Computed values

pristine RuAl (110) facet, Cl atom (bonded to Al and 2 Ru of the surface; one of 2 alike) of reacted SOCl2 (split into OS (on Al and Ru) and 2 × Cl (on Al and Ru)), areal coverage of 1.00 per square nanometer
functional: r2SCAN on r2SCAN+rVV10 geometries
remark: other products may be lower
Bader charge on Cl in the ground state: -0.62 e
Cl Bader charge (core-hole state, incl. hole charge): -0.10 e
Bader electron gain ΔN of the adsorbate in response to core ionization (overestimates the transferred charge): 0.56

clean Ru(0001), Cl atom (in ClTi; bonded to Ti) of the adsorbed product of the step TiCl2* → TiCl* + Cl* (earlier: TiCl4 dissociates at its bond to Cl, then the fragment gives Cl to the face), areal coverage of 0.99 per square nanometer
functional: r2SCAN on r2SCAN+rVV10 geometries
remark: the product may have lower forms; a charge-transfer final state, so the main line may lie higher
Cl Bader charge (core-hole state, incl. hole charge): 0.01 e
Bader electron gain ΔN of the adsorbate in response to core ionization (overestimates the transferred charge): 0.78

single Cl atom inserted into amorphous Ti37Al27C36, in one cell, at the highest saddle of the easiest endless path, with nearby atoms Al 2.13, Al 2.28, Ti 2.35 Å away
functional: DFT (r2SCAN)
remark: a learned potential made the glass
q_Bader(Cl): -1.16 e
Cl partial volume (approx.): 24.4 Å3
largest displacement magnitude among host atoms (on Al): 0.98 Å

clean Mo(110), Cl atom (in BCl2; bonded to B, and to 2 Mo of the surface) of the adsorbed product of the step BCl3 → BCl2* + Cl*, areal coverage of 0.89 per square nanometer
functional: r2SCAN on r2SCAN+rVV10 geometries
remark: the product may have lower forms
Bader charge on Cl in the ground state: -0.69 e
Cl Bader charge (core-hole state, incl. hole charge): -0.14 e
Bader electron gain ΔN of the adsorbate in response to core ionization (overestimates the transferred charge): 0.67

AlN(0001), with OH on three in four of the top Al atoms and H2O on the rest, Cl atom (no bond to the surface; accepting 3 H bonds from O) of reacted HfCl4 (split into Cl3Hf (on O) and Cl (with no bond to the surface)), coverage 1.00 per nm²
functional: r2SCAN on r2SCAN+rVV10 geometries
remark: the slab has an unscreened polarization field; the surface is metastable, as it has a lower form; other products may be lower
Bader charge on Cl in the ground state: -0.69 e
Cl Bader charge (core-hole state, incl. hole charge): 0.06 e
Bader electron gain ΔN of the adsorbate in response to core ionization (overestimates the transferred charge): 0.22

a-HfO2 functionalized with OH at 6.7 groups/nm², Cl atom (bonded to B, and to Hf of the surface) of intact adsorbed BCl3, areal coverage of 0.84 per square nanometer
functional: r2SCAN on r2SCAN+rVV10 geometries
remark: one small patch, and a learned potential made the glass; a bond of the surface opens
Bader charge on Cl in the ground state: -0.70 e
Cl Bader charge (core-hole state, incl. hole charge): 0.02 e
Bader electron gain ΔN of the adsorbate in response to core ionization (overestimates the transferred charge): 0.16

bare CoSi2(111), ending in a Si-Co-Si trilayer, Cl atom (bonded to Mo) of intact adsorbed MoO2Cl2, coverage 0.91 per nm²
functional: r2SCAN on r2SCAN+rVV10 geometries
remark: partly dissociated, with a bond stretched by over 18%
Bader charge on Cl in the ground state: -0.53 e
Cl Bader charge (core-hole state, incl. hole charge): 0.04 e
Bader electron gain ΔN of the adsorbate in response to core ionization (overestimates the transferred charge): 0.74

pristine p(2×2)-reconstructed Si(100) with buckled dimers, Cl atom (in Cl3Hf; bonded to Hf; one of 3 alike) of the adsorbed product of the step HfCl4 → HfCl3* + Cl*, areal coverage of 0.85 per square nanometer
functional: r2SCAN on r2SCAN+rVV10 geometries
remark: the product may have lower forms
Bader charge on Cl in the ground state: -0.65 e
Cl Bader charge (core-hole state, incl. hole charge): 0.02 e
Bader electron gain ΔN of the adsorbate in response to core ionization (overestimates the transferred charge): 0.29
max–min spread in initial-state Cl 2p3/2 chemical shifts among like atoms: 0.25 eV